Simulation summary

* an O vacancy in amorphous Ga2O3, 180-atom sample no. 1: DD-PBE0 + transition-state theory with r2SCAN prefactors (remark: a learned potential made the glass; not checked against measurements; the highest saddle's energy is only estimated) log10 of the defect's diffusivity in cm²/s (at 100 °C, Fermi level at the conduction band minimum, with trapping at charge 0) -49.1, log10 of the defect's diffusivity in cm²/s (at 200 °C, Fermi level at the conduction band minimum, with trapping at charge 0) -38.8, log10 of the defect's diffusivity in cm²/s (at 300 °C, Fermi level at the conduction band minimum, with trapping at charge 0) -32.1, log10 of the defect's diffusivity in cm²/s (at 400 °C, Fermi level at the conduction band minimum, with trapping at charge 0) -27.4
* aluminum nitride, interstitial boron atom (B_{i}), q = +3, defect density 1×10²⁰ cm⁻³, without phonon-carrier scattering: r2SCAN + T-matrix and Boltzmann transport (remark: this method missed its lab check on dopants that give free carriers; the defect's scattering is probably a little low) mean phonon-defect scattering rate (2 THz) 0.69 ns⁻¹, mean phonon-defect scattering rate (3 THz) 4.7 ns⁻¹, mean phonon-defect scattering rate (4 THz) 25 ns⁻¹, mean phonon-defect scattering rate (6 THz) 200 ns⁻¹, mean phonon-defect scattering rate (8 THz) 190 ns⁻¹, mean phonon-defect scattering rate (12 THz) 210 ns⁻¹
* the reaction IrH(PF3)4(g) + 10 Al(CH3)2Cl(g) + 13 H2(g) → IrAl(s) + 5 Al(CH3)Cl2(g) + 4 AlF3(g) + 15 CH4(g) + 4 PH3(g): optB88-vdW//rev-vdW-DF2 (remark: this method missed its lab check, putting depositions too far uphill) electronic reaction energy -18.20 eV, reaction free energy with each gas at 1 bar (200 °C) -18.97 eV, reaction free energy with each gas at 1 bar (300 °C) -19.36 eV, reaction free energy with each gas at 1 bar (400 °C) -19.70 eV
* Sc- and F-doped o-HfO2 (Pca2₁), Sc on 12.5% of cation sites and F on 6.25% of anion sites, zero pressure, one Hf28Sc4O60F4 SQS: r2SCAN+rVV10 (remark: not checked against measurements) lattice constant a 5.227 Å, lattice constant b 5.018 Å, lattice constant c 5.056 Å